Within HSEsol, TlSbO3 (R3m) is found to have a computed min. direct gap of 2.11 eV, a computed fundamental gap including spin–orbit effects of 1.64 eV, a theoretical density of 8.66 g cm⁻³ and a formation energy with respect to competing phases of 59 meV atom⁻¹.
the (0001) W2TeS3 surface (P6_3/mmc) (against: TiO2) was studied in r2SCAN+rVV10, where its ionization potential (semilocal DFT) equals 5.03 eV and its semilocal EA equals 3.97 eV.